- C in Fd-3m, Ga on C's site: DFT-r2SCAN nearest-neighbour distance dNN of Ga (neighbour: C), charge 0 1.77 Å, magnitude of the Ga displacement from its lattice site for defect charge 0 0.03 Å, nearest-neighbour distance dNN of Ga (neighbour: C), charge -1 1.78 Å, magnitude of the Ga displacement from its lattice site for defect charge -1 0.00 Å